Computed values

Within CHGNet 0.3.0 (machine-learned potential), rock-salt SrTe (Fm-3m) (-1% uniaxial strain along [111]) is found to have a volume per atom of 38 Å³/atom.

YSc5N6 (P-3m1) was studied in PET-OMAD-S (machine-learned potential), where its lowest Γ-point phonon frequency excluding acoustic modes (imaginary reported as negative) equals 103.3 cm-1.